DFT results

PBEsol on HSE06 geometries run on Hf1 O4 Si1 [I41/amd, no. 141], F substituting for O complexed with Si on the Hf site, charge +2, spin 1/2, about C1 symmetry, nucleus: F with 1 Si at 1.64 Å and 1 Hf at 2.47 Å, part of the defect, 2.82 Å from the atom with the most spin finished: local spin population from Voronoi analysis = -0.001 electrons
r²SCAN on HSE06 geometries run on diamond cubic Si [Fd-3m], Al on Si's site next to Se on Si's site, charge 0, spin 1/2, about C3v symmetry, nucleus: Si with 4 Si at 2.36 Å, 4.5 Å from the atom with the most spin, mean of 3 alike (remark: probably depends on the cell's size) finished: local spin population from Voronoi analysis = 0.001 electrons
PBEsol on HSE06 geometries run on 4H-SiC, S substituting for C complexed with vanadium substituting for Si, 4H polytype, charge +1, spin 1, on the quasi-cubic site of C and the quasi-cubic site of Si, about C3v symmetry, nucleus: Si with 4 C at 1.85 to 1.93 Å, 2.71 Å from the atom with the most spin, mean of 3 alike finished: local spin population from Voronoi analysis = 0.025 electrons
hybrid DFT (HSE06) run on HfO2 [Pca21], La on Hf's site next to Si on Hf's site, charge 0, spin 1/2, about C1 symmetry, nucleus: Hf with 7 O at 2.06 to 2.20 Å, 2.14 Å from the atom with the most spin (remark: a lower, rearranged state exists; the electron may be partly the host's own) finished: local spin population from Voronoi analysis = -0.009 electrons, integrated p spin density inside the atomic PAW sphere = -0.001 electrons, atomic d spin population ρ_d (PAW sphere) = -0.008 electrons